DFT results

[CHGNet 0.3.0 (machine-learned potential)] LiRuF6 in P312, +2% (11-20) biaxial strain: ΔE vs. the undeformed cell = 1.360 meV/atom, mean biaxial stress (tension positive) = 0.766 GPa
[PET-MAD-S 1.6 (machine-learned potential)] Sc2InN3 in P-3m1, -2.4% (0001) biaxial strain: ΔE vs. the undeformed cell = 20.44 meV/atom, mean biaxial stress (tension positive) = -12.17 GPa
[MACE-MPA-0 (machine-learned potential)] Y2RuNiZn in Imm2, -1% biaxial strain in the (001) plane: ΔE vs. the undeformed cell = 1.628 meV/atom, mean biaxial stress (tension positive) = -1.345 GPa
[DFT-LDA] KNa2BiBr6 in R3, (0001) plane strained biaxially by +1.6%, remaining dimensions unchanged: ΔE vs. the undeformed cell = 2.245 meV/atom, mean biaxial stress (tension positive) = 0.691 GPa
[optB88-vdW] HgTe in P3_221, -2% (11-20) biaxial strain: ΔE vs. the undeformed cell = 4.115 meV/atom, mean biaxial stress (tension positive) = -1.046 GPa
[r2SCAN+D3(BJ)] beta-GaSe, [1-100] axis strained by +1.5%, remaining dimensions unchanged: ΔE vs. the undeformed cell = 1.753 meV/atom, uniaxial tensile stress (negative in compression) = 1.502 GPa
[PBEsol+D3] antiperovskite Sr3SnO in Pm-3m, +1.6% uniaxial strain along [001], other dimensions held: ΔE vs. the undeformed cell = 2.158 meV/atom, uniaxial tensile stress (negative in compression) = 1.620 GPa
[DFT-LDA] WMo2S5Te in P3m1, +0.5% (0001) biaxial strain: ΔE vs. the undeformed cell = 0.742 meV/atom, mean biaxial stress (tension positive) = 1.321 GPa
[DFT-LDA] Cu4TiTe4 in I-42m, [110] axis strained by +1.5%, remaining dimensions unchanged: ΔE vs. the undeformed cell = 1.772 meV/atom, uniaxial tensile stress (negative in compression) = 1.642 GPa
[DFT (PBEsol)] Zn2PN3 in Cmc2_1, -1% (010) biaxial strain: ΔE vs. the undeformed cell = 2.363 meV/atom, mean biaxial stress (tension positive) = -3.663 GPa
[DFT (PBEsol)] Na2CaGeCl6 in R3, -2.25% biaxial strain in the (0001) plane, other dimensions held: ΔE vs. the undeformed cell = 5.396 meV/atom, mean biaxial stress (tension positive) = -1.591 GPa
[PET-OMAD-S (machine-learned potential)] MgO in P4_2/mnm, uniaxial [110] strain of -1.5%: ΔE vs. the undeformed cell = 1.087 meV/atom, uniaxial tensile stress (negative in compression) = -1.805 GPa